Q: What does r2SCAN+rVV10 give for the nickel ruthenium antimonide Ni₃RuSb₃ (Cmcm)?
A: The volume per atom is 16 Å³ per atom.

Task: estimate the r2SCAN+U+rVV10 result for CoSn2O2F3 (Pc).
Answer: E_form -2.0 eV/atom